Calculated properties

| Formula | Symmetry | measured | Theory | Compression modulus [GPa] |
|---|---|---|---|---|
| cubic BaSnO3 | Pm-3m | bulk modulus = 146 GPa (cubic, ceramic) | PET-OMAD-S+D3(BJ) (machine-learned potential) | 158 |